DFT results

Crystal, Space group, Theory, Result
Al3Sr3Si2, Cmcm, DFT (r2SCAN), unscreened plasma energy of free electrons 2.35 eV; least unscreened plasma energy over polarisations 1.18 eV; lowest plasmon 12.15 eV; sunlight absorbed by an opaque piece 54 %; daylight through a 10 nm film 31 %; width of hyperbolic range 0.26 eV
Al3La3Si2, Cmcm, DFT (r2SCAN), unscreened plasma energy of free electrons 2.51 eV; least unscreened plasma energy over polarisations 2.41 eV; lowest plasmon 13.26 eV; sunlight absorbed by an opaque piece 48 %; daylight through a 10 nm film 28 %; width of hyperbolic range 0.00 eV
GaIn2Au3, Cmcm, DFT (r2SCAN), unscreened plasma energy of free electrons 6.88 eV; least unscreened plasma energy over polarisations 6.52 eV; lowest plasmon 9.68 eV; plasmonic quality −ε1/ε2 at 633 nm 0.87; sunlight absorbed by an opaque piece 22 %; daylight through a 10 nm film 17 %
Ru2CsO8, R-3m, DFT (r2SCAN), unscreened plasma energy of free electrons 0.78 eV; lowest plasmon 0.58 eV; width of clear window above plasmon 2.39 eV; sunlight absorbed by an opaque piece 84 %; daylight through a 10 nm film 92 %; width of hyperbolic range 0.02 eV
GaCrRh2, Fm-3m, DFT (r2SCAN), unscreened plasma energy of free electrons 2.21 eV; lowest plasmon 14.10 eV; plasmonic quality −ε1/ε2 at 633 nm 0.05; sunlight absorbed by an opaque piece 43 %; daylight through a 10 nm film 18 %; mean interband ε2 from 800 to 2500 nm 30
LiCu3MnSe4, P-43m, DFT (r2SCAN), unscreened plasma energy of free electrons 2.02 eV; lowest plasmon 1.38 eV; width of clear window above plasmon 0.15 eV; sunlight absorbed by an opaque piece 69 %; daylight through a 10 nm film 75 %; mean interband ε2 from 800 to 2500 nm 6.9
MgScSe2, R-3m, DFT (r2SCAN), unscreened plasma energy of free electrons 3.51 eV; least unscreened plasma energy over polarisations 2.68 eV; lowest plasmon 17.79 eV; sunlight absorbed by an opaque piece 68 %; daylight through a 10 nm film 84 %; width of hyperbolic range 0.31 eV
L12 Cu3Pd, Pm-3m, DFT (r2SCAN), unscreened plasma energy of free electrons 7.17 eV; plasmonic quality −ε1/ε2 at 633 nm 0.67; sunlight absorbed by an opaque piece 32 %; daylight through a 10 nm film 29 %; mean interband ε2 from 800 to 2500 nm 15
Pd4CoSc5, P4/mmm, DFT (r2SCAN), unscreened plasma energy of free electrons 5.45 eV; least unscreened plasma energy over polarisations 4.36 eV; lowest plasmon 11.02 eV; plasmonic quality −ε1/ε2 at 633 nm 0.41; sunlight absorbed by an opaque piece 40 %; daylight through a 10 nm film 50 %
PdCo7, Fm-3m, DFT (r2SCAN), unscreened plasma energy of free electrons 6.62 eV; lowest plasmon 10.84 eV; plasmonic quality −ε1/ε2 at 633 nm 0.43; sunlight absorbed by an opaque piece 28 %; daylight through a 10 nm film 22 %; mean interband ε2 from 800 to 2500 nm 43
CuPt5Y4, C2/m, DFT (r2SCAN), unscreened plasma energy of free electrons 3.30 eV; least unscreened plasma energy over polarisations 2.71 eV; lowest plasmon 12.63 eV; sunlight absorbed by an opaque piece 42 %; daylight through a 10 nm film 29 %; width of hyperbolic range 0.00 eV
SnAuPd3, C2/c, DFT (r2SCAN), unscreened plasma energy of free electrons 6.03 eV; least unscreened plasma energy over polarisations 5.31 eV; plasmonic quality −ε1/ε2 at 633 nm 0.44; sunlight absorbed by an opaque piece 35 %; daylight through a 10 nm film 33 %; width of hyperbolic range 0.00 eV